Computed values

Task: estimate the r²SCAN+rVV10 result for Cd4AtI7 [Cm] (remark: doubtful).
Answer: hole mass (harmonic mean over directions) 0.784 m_e

Task: estimate the r²SCAN result for Sc4InY2As7 [R-3m] (at 4.5 GPa).
Answer: volume 21.1 Å³/atom

Q: What does MACE-MPA-0 (machine-learned potential) give for ordered ZnSe0.2Te0.8 [I-4]?
A: The volume is 28.5 Å³/atom.

Task: estimate the r²SCAN+rVV10 result for Sc2Te [P-3m1].
Answer: formation energy -0.69 eV/atom

Q: What does rVV10 give for C6FI2N3O6 [C2]?
A: The formation energy is -0.15 eV/atom.

Task: estimate the PBEsol result for Ga2CuIr2CrTi2 [P-4m2] (+1.5% uniaxial deformation along [100]).
Answer: magnetic moment 0.15 μB/atom

Task: estimate the r²SCAN0 result for GaIrTiCa [F-43m].
Answer: computed smallest direct gap 2.908 eV

Q: What does r²SCAN+rVV10 give for Co3Ir [Pm-3m] (using the IrPd3 cell parameters)?
A: The mean Fermi velocity is 3.706 10⁵ m/s, the spin polarisation near the Fermi level is -70.67 % and the largest spin moment on one atom is 2.209 μB.

Q: What does optB88-vdW give for C16H6S6 [C2/c]?
A: The computed band gap is 1.46 eV.

Task: estimate the rev-vdW-DF2 result for TiSn3SSe7 [Pm] (-2.4% biaxial strain in the (001) plane, other dimensions held).
Answer: reflectance at 589 nm 38.64 %, refractive index at 589 nm 3.614, extinction coefficient at 589 nm 1.507, refractive index at 193 nm 1.219 and extinction coefficient at 193 nm 2.393

Q: What does MACE-MPA-0 (machine-learned potential) give for Sc2MnNi3 [Cmmm] (+0.8% uniaxial strain along [001])?
A: The energy relative to the unstrained cell is 0.243 meV/atom and the uniaxial stress, positive in tension is 0.672 GPa.

Q: What does r²SCAN+D3(BJ) give for ZnS2C2Te6F6 [R-3]?
A: The formation energy is -0.68 eV/atom.

Task: estimate the PET-OMat-S (machine-learned potential) result for GaTa2 [I4/mmm] (using the Ta2Cd cell parameters).
Answer: elastic constant C44 72.57 GPa, Poisson's ratio (Hill average) 0.276, longitudinal speed of sound in a polycrystal 3.819 km/s, transverse speed of sound in a polycrystal 2.125 km/s and elastic Debye temperature 263.6 K

Task: estimate the r²SCAN result for TiFePb [P63/mmc] (remark: not the ground state; doubtful).
Answer: largest spin moment on one atom 2.436 μB

Task: estimate the LDA result for CuPd2Pt [P4/mmm].
Answer: formation energy -0.07 eV/atom

Task: estimate the r²SCAN result for Sr2CaCl6 [C2/m].
Answer: formation energy -2.73 eV/atom

Task: estimate the PBEsol result for TiMg6O8 [Fm-3m] (+1% uniaxial deformation along [001]).
Answer: volume 10.1 Å³/atom

Task: estimate the PET-OMAD-S (machine-learned potential) result for Al8Ni2Nb [Immm] (biaxial ε∥ = +1.5%, (100) plane).
Answer: energy relative to the unstrained cell 3.585 meV/atom and mean in-plane stress, positive in tension 2.550 GPa

Q: What does PBEsol give for Mg2Cr4CAs [P-3m1]?
A: The formation energy is 0.24 eV/atom.

Task: estimate the PET-OMat-S (machine-learned potential) result for ZnW8 [I4/mmm] (remark: without LO-TO splitting).
Answer: highest zone-center phonon 200 cm-1

Q: What does PBEsol give for ordered AlP0.5As0.5 [Pmn21] (-1.2% uniaxial deformation along [010])?
A: The hole mass (harmonic mean over directions) is 0.375 m_e, the energy relative to the unstrained cell is 1.131 meV/atom and the uniaxial stress, positive in tension is -1.356 GPa.

Task: estimate the HSE12 result for CdClI [P21/m] (+1.2% uniaxial deformation along [001]).
Answer: computed smallest direct gap 3.793 eV

Task: estimate the MACE-MPA-0 (machine-learned potential) result for ordered Zn0.25Cd0.375Hg0.375Se0.25Te0.75 [P1].
Answer: shear modulus (Hill average) 14.49 GPa, Young's modulus (Hill average) 38.48 GPa, Poisson's ratio (Hill average) 0.328, longitudinal speed of sound in a polycrystal 3.022 km/s, transverse speed of sound in a polycrystal 1.530 km/s and elastic Debye temperature 158.5 K

Task: estimate the r²SCAN+rVV10 result for H4CuO2F2 [C2/m].
Answer: volume 7.9 Å³/atom